First-principles data

| Formula | Space group | Case | Theory | Result | measured |
|---|---|---|---|---|---|
| MnFe2Co4Ni5 | #47 | +3.6% uniaxial strain parallel to [001] | DFT (PBEsol) | lattice parameter a 3.454 angstrom; b 3.455 angstrom; c lattice constant 10.75 angstrom; calculated density 9.008 g/cm3; mean NN distance 2.443 angstrom; d_min(Fe–first shell) 2.443 angstrom | - |
| Al2Au | #140 | - | DFT (PBEsol) | lattice parameter a 6.212 angstrom; c lattice constant 5.341 angstrom; calculated density 8.087 g/cm3; mean NN distance 2.647 angstrom; d_min(Au–first shell) 2.670 angstrom; largest Au–ligand distance in the first coordination shell 2.716 angstrom | Al2Au (fcc, Fm-3m): density = 7.71 g/cm³ (X-ray density from lattice constant) |
| TaWMoN3 | #146 | biaxially strained by +3% in the (0001) plane | r2SCAN meta-GGA | lattice parameter a 5.167 angstrom; c lattice constant 8.439 angstrom; calculated density 12.84 g/cm3; mean NN distance 2.212 angstrom; d_min(W–first shell) 2.207 angstrom; largest W–ligand distance in the first coordination shell 2.235 angstrom | - |
| Sr3ZrTi2O9 | #65 | biaxially strained by -0.75% in the (001) plane | r2SCAN meta-GGA | lattice parameter a 5.594 angstrom; b 16.79 angstrom; c lattice constant 4.033 angstrom; calculated density 5.207 g/cm3; mean NN distance 2.105 angstrom; d_min(Ti–first shell) 1.918 angstrom | - |
| ordered Ga0.75Al0.25As | #38 | -3% uniaxial strain parallel to [001] | DFT (PBE) | lattice parameter a 4.117 angstrom; b 8.227 angstrom; c lattice constant 11.16 angstrom; calculated density 4.710 g/cm3; mean NN distance 2.481 angstrom; d_min(Ga–first shell) 2.487 angstrom | - |
| PbSrSn2O6 | #121 | - | DFT (PBE) | lattice parameter a 5.750 angstrom; c lattice constant 8.369 angstrom; calculated density 7.540 g/cm3; mean NN distance 2.193 angstrom; shortest distance between lead and a neighbouring atom 2.646 angstrom | - |
| Ca3Fe4Ge4 | #121 | - | DFT (PBE) | lattice parameter a 7.391 angstrom; c lattice constant 7.421 angstrom | - |
| MnOsPtGa | #160 | +3% uniaxial strain parallel to [0001] | DFT (PBE) | lattice parameter a 4.288 angstrom; c lattice constant 10.94 angstrom; calculated density 14.58 g/cm3; mean NN distance 2.635 angstrom; d_min(Os–first shell) 2.631 angstrom; largest Os–ligand distance in the first coordination shell 2.759 angstrom | - |